Calculated properties

Crystal	Case	Functional	Remark	Result
O3≡Si• dangling bond near the SiO2/Si0.75Ge0.25(001) interface, with the Si0.75Ge0.25 pseudomorphically strained to Si	3.6 Å into the amorphous SiO2 from interface 2, Fermi level at the VBM of Si0.75Ge0.25, against H2 molecules	HSE06	one site in one model; not checked against measurements	formation energy relative to the H-passivated site (q = +1) 2.14 eV; formation energy relative to the H-passivated site (q = 0) 1.97 eV; formation energy relative to the H-passivated site (q = -1) 3.56 eV
uncovered (111) face of iridium	surface Ir atom (bonded to 9 Ir, and to Ge of the adsorbate; 0.1 Å above the adsorbate-free surface's top heavy atom) beside the adsorbed product of the step GeH4 → GeH3* + H*, adsorbed at an areal density of 0.98/nm²	r2SCAN on r2SCAN+rVV10 geometries	the product may have lower forms	Q_Bader of Ir (ground state) -0.24 e; final-state partial charge on Ir from Bader analysis, including the charge of the core hole -0.40 e
gas-phase reaction Al(CH3)3 + cyclo[NHSiH2NHSiH2] → Al(cyclo[NSiH2NHSiH2])(CH3)2 + CH4	second reactant: a molecular model of a silazane ring of two Si; surface modeled: silicon nitride	ωB97X-D3(BJ)	a structure keeps a stray imaginary mode	entropy change from separated reactants to the transition state on the singlet potential energy surface at 298 K and 1 bar -173.4 J/(mol K); zero-point energy of the singlet transition state relative to the separated reactants -2.1 kJ/mol
the (115)[1-10] symmetric tilt grain boundary in C11b MoSi2	-	RPBE	not checked against measurements	interfacial energy of the grain boundary 1.866 J/m2